Computed values

[OFR2] Fe₂RuCa₂BaO₉ (P3m1, #156) (remark: doubtful: it includes the strain energy of another functional's geometry): formation energy referenced to the P3̄m1 phases of Ba₃RuFe₂O₉ and Ca₃RuFe₂O₉ = 9.853 meV/atom
[MACE-MPA-0 (machine-learned potential)] BeSnPBi (Cc): atomic volume = 25 Å³/atom
[N12] (110)-oriented ordered In₀.₅Al₀.₅P surface (I4̄2d, #122), 8.0-Å-thick slab: conduction band minimum below the vacuum level = 3.8 eV
[DFT-PBEsol] Co2Pt2Rh3 (Cm): DOS within ~0.4 eV of EF = 1.423 states/eV per atom, spin polarization near the Fermi level = -11.80 %, largest on-site spin moment = 1.818 μB
[WC] (110)-oriented B₂NP surface (Pmc2₁, #26), 7.5-Å-thick slab (remark: doubtful: it includes the strain energy of another functional's geometry): surface energy σ = 0.8 J/m²
[DFT-PBEsol] Co2Ni (I4/mmm), (110) surface, 3.4 Å film: average distance from each atom to its closest neighbor = 2.341 Å, geometric slab thickness excluding atomic radii = 1.636 Å, min. internuclear distance = 2.329 Å
[DFT-HSE06] (112̄0)-oriented Pd₂ZrLaSb₂ surface (P3̄m1, #164), 9.1-Å-thick slab (remark: doubtful: it includes the strain energy of another functional's geometry): surface energy σ = 1.1 J/m²
[SevenNet-0 (machine-learned potential)] Sc3S4 (Cmmm): enthalpy of formation = -1.9 eV per atom